With DFT (PBEsol), we obtain for cubic TiCuZnAl intermetallic (F-43m, cubic) (remark: without LO-TO splitting) a highest Γ-point phonon frequency of 270 cm⁻¹.